Simulation summary

At the r2SCAN meta-GGA level, ordered Ni₂Ge₀.₅Sn₀.₅ in P-6m2 shows a formation energy of -0.1 eV/atom.